Simulation summary

| Compound | Space group | Method | Result |
|---|---|---|---|
| Zr3Ni2PdZn3 | P-62m | DFT (r2SCAN) | mean Bader charge on zirconium atoms 1.56 e; mean Bader charge on nickel atoms -1.33 e; mean Bader charge on palladium atoms -1.07 e; mean Bader charge on zinc atoms -0.31 e |
| tetragonal Ba2IrSbN | P4/mmm, tetragonal | r²SCAN+rVV10 | mean Bader charge on barium atoms 1.32 e; mean Bader charge on iridium atoms -0.12 e; mean Bader charge on antimony atoms -1.28 e; mean Bader charge on nitrogen atoms -1.24 e |
| Sc11Ni4In9 | Cmmm | DFT (r2SCAN) | mean Bader charge on scandium atoms 1.42 e; mean Bader charge on nickel atoms -1.47 e; mean Bader charge on indium atoms -1.08 e |
| rhombohedral V(OH)Cl | R3m, rhombohedral | r²SCAN+U+rVV10 | mean Bader charge on vanadium atoms 1.50 e; mean Bader charge on oxygen atoms -1.33 e; mean Bader charge on hydrogen atoms 0.59 e; mean Bader charge on chlorine atoms -0.75 e |